Calculations on a Ni_Ag center in phi-AgIn2 (I4/mcm) (sublattice concentration 1/8) with r²SCAN yield a density of states within about 0.4 eV of the Fermi level of 0.375 states/eV per atom.
With HSE06, we obtain for a neutral V_Pt center (site 5 of 5) in Pd1 Pt14 W1 (P4/mmm) (32-atom simulation cell) a density of states within about 0.4 eV of the Fermi level of 0.831 states/eV per atom.
Calculations on Zr6NiSi5 (P-1) (far pair) with SOGGA yield a density of states within about 0.4 eV of the Fermi level of 0.571 states/eV per atom.
With HSE06, we obtain for a neutral Sc vacancy (8-fold site) in Sc4Ag2CuAl (R-3m) (32-atom cell) a density of states within about 0.4 eV of the Fermi level of 0.560 states/eV per atom.
With SCAN, we obtain for a Ti_Zr center in CdI2-type ZrTe2 (11.1% Ti substitution) a density of states within about 0.4 eV of the Fermi level of 0.285 states/eV per atom.
With MS0, we obtain for LaW2Si2C (P4/mmm) a density of states within about 0.4 eV of the Fermi level of 0.427 states/eV per atom.
Calculations on a neutral Zn-on-Zr antisite in ZrAgZn2 (P4/mmm) (32-atom cell) with r2SCAN+D3(BJ)-ATM yield a density of states within about 0.4 eV of the Fermi level of 0.474 states/eV per atom.
With GGA-PBEsol, we obtain for a Fe_Co center in Al3 Co1 Pd2 (P4/mmm) (sublattice concentration 1/4) a density of states within about 0.4 eV of the Fermi level of 0.405 states/eV per atom, a spin polarisation near the Fermi level of 2.94 %, a net spin moment of the cell of 0.647 μB and a largest spin moment on one atom of 0.428 μB.
Calculations on a neutral V_Pd center (site 2 of 2) in Ni1 Pd6 Ti1 (P4/mmm) (32-atom simulation cell) with BEEF-vdW yield a density of states within about 0.4 eV of the Fermi level of 1.175 states/eV per atom, a spin polarisation near the Fermi level of -20.58 % and a largest spin moment on one atom of 0.449 μB.
With SG4, we obtain for ordered SrAu2Sn0.5Ge1.5 (P-4m2) a density of states within about 0.4 eV of the Fermi level of 0.392 states/eV per atom.
With r2SCAN-L, we obtain for a neutral Al_Ag center (site 1 of 3) in Ag6 Al6 La1 (C2/m) (26-atom simulation cell) a density of states within about 0.4 eV of the Fermi level of 0.333 states/eV per atom.
Calculations on a Nb_Sn center in diamond cubic Sn (sublattice concentration 1/32) with GGA-PBEsol yield a density of states within about 0.4 eV of the Fermi level of 0.263 states/eV per atom.
With HSE12s, we obtain for a Lu_Sc center (next to 8 Mg and 6 Sc) in Ca1 Mg5 Sc4 (P4/mmm) (sublattice concentration 1/16) a density of states within about 0.4 eV of the Fermi level of 0.766 states/eV per atom.
With GGA-PBEsol, we obtain for Ag7 Al3 (P1) a density of states within about 0.4 eV of the Fermi level of 0.259 states/eV per atom.
Calculations on Rh3Cu3S8 (R-3m) with r2SCAN+D3(BJ)-ATM yield a density of states within about 0.4 eV of the Fermi level of 0.623 states/eV per atom.
Calculations on Ge2 Te16 Ti9 (R3m) (dopants on mutually distant sites) with optB88-vdW yield a density of states within about 0.4 eV of the Fermi level of 0.555 states/eV per atom.
With HISS, we obtain for Ti5Pd (P4/mmm) a density of states within about 0.4 eV of the Fermi level of 0.733 states/eV per atom.
Calculations on a neutral Ta_Ti center in Nb1 Ru3 Ta1 Ti1 (P4mm) (24-atom simulation cell) with HSE06 yield a density of states within about 0.4 eV of the Fermi level of 0.526 states/eV per atom.
With WC, we obtain for Ag2 Zr1 (I4/mmm) a density of states within about 0.4 eV of the Fermi level of 0.551 states/eV per atom.
With HSE06, we obtain for a Hf_W center (site 1 of 2) in ordered W1.5Mo1.5Al (Pmm2) (sublattice concentration 1/12) a density of states within about 0.4 eV of the Fermi level of 0.309 states/eV per atom.
With r²SCAN, we obtain for Lu5ScZn5Si (Cmm2) a density of states within about 0.4 eV of the Fermi level of 0.574 states/eV per atom and an energy of mixing from Sc6Zn5Si and Lu6Zn5Si in the Cmmm structure of 5.937 meV/atom.
With r2SCAN+SOC, we obtain for a neutral V_Ag center in Ag2 Ba2 Sr1 (P4/mbm) (30-atom simulation cell) a density of states within about 0.4 eV of the Fermi level of 0.798 states/eV per atom.
With HSE12s+SOC, we obtain for In3 Mg1 Sr4 (R-3m) a density of states within about 0.4 eV of the Fermi level of 0.537 states/eV per atom.
Calculations on a neutral Rh-on-Mo antisite (site 1 of 2) in Mo2IrRh (Pmm2) (32-atom cell) with r2SCAN+SOC yield a density of states within about 0.4 eV of the Fermi level of 0.696 states/eV per atom.